Calculated properties

Calculations on amorphous 51HfO₂·49TiO₂ with r2SCAN with HSE06's shift (remark: a learned potential made the glass) yield a calculated Tauc optical gap of 4.17 eV and a n at 633 nm of 2.278.
With r2SCAN with HSE06's shift, we obtain for a-Si₀.₄₄B₀.₃₆Y₀.₂O₁.₂₅₁N₀.₃₁₃ (remark: a learned potential made the glass) a calculated Tauc optical gap of 5.23 eV and a n at 633 nm of 1.691.
Calculations on amorphous 87.6SiO₂·6.7B₂O₃·5.6Al₂O₃ with r2SCAN with HSE06's shift (remark: a learned potential made the glass) yield a calculated Tauc optical gap of 7.69 eV and a n at 633 nm of 1.473.
Calculations on a-Si₇₅C₁₆N₉ (ρ = 2.227 g/cm³) with r2SCAN+rVV10 (remark: a learned potential made the glass) yield a Young modulus of 118 GPa, an average bond length d_avg of 2.158 angstrom, a formation energy of 0.162 eV per atom and a pressure (p) of -5.2 GPa.
With r2SCAN+rVV10, we obtain for amorphous 37.9Ta₂O₅·62.1TiO₂ (remark: a learned potential made the glass) a density of 6.311 g cm⁻³, a Young modulus of 101 GPa, a mean coordination of the cations of 5.69, an average bond length d_avg of 1.950 angstrom and a formation energy of -3.13 eV per atom.
With r2SCAN, we obtain for a-B₀.₃₈Si₀.₃₂Al₀.₃O₁.₁₀₇N₀.₃₆₉ (remark: a learned potential made the glass) a total dielectric constant (electronic + ionic) of 5.82.
Calculations on a-Ge₂₁Te₁₉.₈Se₅₉.₂ with a learned potential yield a density of 4.336 g cm⁻³, a number density of 29.93 atoms/nm³ and a ⟨r⟩ of 2.44.
With r2SCAN with HSE06's shift, we obtain for a-Si₀.₅₂Al₀.₄₈O₁.₀₇₁N₀.₄₅₉ (remark: a learned potential made the glass) a calculated Tauc optical gap of 5.25 eV and a n at 633 nm of 1.741.
With r2SCAN, we obtain for amorphous B48N39C8H5 at 3.013 g/cm³ (remark: a learned potential made the glass) a total dielectric constant (electronic + ionic) of 9.25.
Calculations on amorphous Hf55Al45 oxynitride with 50% N with r2SCAN (remark: a learned potential made the glass) yield a total dielectric constant (electronic + ionic) of 18.4.
With r2SCAN with HSE06's shift, we obtain for amorphous 77Al₂O₃·15B₂O₃·8Y₂O₃ (remark: a learned potential made the glass) a calculated Tauc optical gap of 6.02 eV and a n at 633 nm of 1.681.
Calculations on a-Si₀.₇₅B₀.₂₅O₀.₄₉₅N₀.₉₂ with r2SCAN (remark: a learned potential made the glass) yield a total dielectric constant (electronic + ionic) of 6.08.